Simulation summary

- FeZn (P4/mmm), (101) surface: the study of adsorption in BEEF-vdW (on RPBE's structures) spread of the adsorption energy of COOH over BEEF-vdW's ensemble 0.19 eV, spread of the adsorption energy of COOH less that of HCOO over BEEF-vdW's ensemble 0.19 eV, spread of the adsorption energy of HCOO over BEEF-vdW's ensemble 0.26 eV